First-principles data

[LAK] ordered Ba0.5Sr0.5ZrO3 [Pmm2], +2.4% uniaxial strain along [001] (remark: doubtful): hole mass (harmonic mean over directions) = 1.801 m_e
[GGA-PBE] GaFe6LuGe5 [P-6m2]: volume = 13.8 Å³ per atom
[GGA-PBE] ordered Ga0.75Al0.25As [P3m1], at 1 GPa: hole mass (harmonic mean over directions) = 0.105 m_e
[HSE] W3SnSe6Te2 [P-6m2]: calculated band gap = 0.00 eV
[WC] ordered Ta0.5Nb0.5WS4 [Pm] (remark: doubtful: it includes the strain energy of another functional's geometry): formation energy = -0.78 eV per atom
[GGA-PBE] ScN [P63/mmc], started as NiAs type: shear modulus (Hill average) = 121.0 GPa, Young's modulus (Hill average) = 298.2 GPa, energy relative to the rocksalt structure = 336.6 meV/atom, Poisson's ratio (Hill average) = 0.232, longitudinal speed of sound in a polycrystal = 9.161 km/s, transverse speed of sound in a polycrystal = 5.413 km/s
[GGA-PBE] ordered Hf0.5Zr0.5SiO4 [I-4m2], -1.2% uniaxial strain along [100]: calculated band gap = 4.73 eV
[GGA-PBE] TaTiN2 [P-6m2]: density of states within about 0.2 eV of the Fermi level = 0.674 states/eV per atom, mean Fermi velocity = 2.466 10⁵ m/s